Simulation summary

With r2SCAN+rVV10, we obtain for Y-doped polar orthorhombic Hf0.5Zr0.5O2 (Pca2₁) with Y on 6.25% of cation sites and charge-compensating vacancies on 1.56% of O sites ((001) film at +3% biaxial strain, one quasi-random Hf15Zr15Y2O63 cell) a crystal density of 7.683 g/cm³ and an effective infrared-active mode frequency of 269 cm^-1.

Calculations on strontium- and zirconium-codoped wurtzite GaN, with 25% and 25% of cation sites occupied, respectively (stress-free, one quasi-random Ga24Sr12Zr12N48 cell) with r2SCAN+rVV10 yield a crystal density of 5.445 g/cm³, an effective polar phonon frequency perpendicular to the c axis of 399 cm^-1 and an ω_eff,∥ of the polar phonons (∥ c) of 347 cm^-1.

With rev-vdW-DF2, we obtain for solid Ti(C6H6NO)2(OiPr)2 (C6H6NO has SMILES [O-]Cc1ccccn1) (molecular crystal, space group P21/c, 4 formula units per primitive cell) a ρ_calc of 1.306 g/cm³ and a lattice parameter along the unique axis of 14.363 Å.

With r2SCAN+rVV10, we obtain for antimony-doped ZrO2, monoclinic P21/c polymorph, 6.25% cation-site substitution, 1.56% of O sites vacant as compensation (stress-free, one quasi-random Zr30Sb2O63 cell) a crystal density of 5.856 g/cm³ and an effective infrared-active mode frequency of 336 cm^-1.